Simulation summary

compound & space group & system & method & remark & core-level Sb 3d binding-energy shift (relative to Sb on Si's site at charge +1) [eV] \\
\hline
diamond cubic Si & Fd-3m & In on Si's site next to Sb on Si's site, charge 0, atom: Sb with 3 Si at 2.53 Å and 1 In at 2.74 Å, part of the defect & PBEsol ΔSCF on r²SCAN geometries & such values missed their lab check, which had only other elements; one k-point can split like atoms by about 0.3 eV & -0.67 \\